Simulation summary

HfSn₃S₂Se₆ in P3m1, No. 156 / GLLB-SC / theoretical smallest direct gap: 1.563 eV